Computed values

monoclinic ZrO₂ in No. 14, Ge_Zr–Y_Zr pair, charge 0, spin 1/2, about C1 symmetry, nucleus: Zr with 7 O at 2.07 to 2.21 Å, 2.18 Å from the atom with the most spin by DD-PBE0 on HSE06 geometries (remark: a lower, rearranged state exists; the isotropic part lacks core polarization) → b(⁹¹Zr) (axial hf coupling, A∥ = a + 2b) 0.30 MHz
HfZrO₄ in No. 7, C_O–Sc_Hf pair, polar orthorhombic phase, Hf and Zr in alternate (001) planes, charge +2, spin 1/2, on the O site with 1 Hf and 2 Zr at a mean 2.11 Å, about C1 symmetry, nucleus: Zr with 7 O at 2.09 to 2.26 Å, 3.21 Å from the atom with the most spin by DD-PBE0 on HSE06 geometries (remark: the isotropic part lacks core polarization) → b(⁹¹Zr) (axial hf coupling, A∥ = a + 2b) -2.09 MHz